Calculated properties

Q: What does r2SCAN+rVV10 give for a substrate-free ZrO₂ film with a thickness of 6 cation layers, cut parallel to the (001) plane of the polar Pca21 crystal (polar direction c, strained +1.5% along both in-plane directions, no surface passivation, sides designated by the polarization of the bulk-truncated slab) (remark: not checked against measurements; the film left that phase as it relaxed, and what it became depends on the search)?
A: The surface excess stress per side of the slab, parallel to the 5.14 Å cell axis (negative if compressive) is -7.08 N/m, the excess in-plane normal force per unit width per face perpendicular to the 5.14 Å cell edge (positive in tension) is -4.54 N/m and the absolute excess shear stress per surface along the 5.14 Å lattice vector is 0.01 N/m.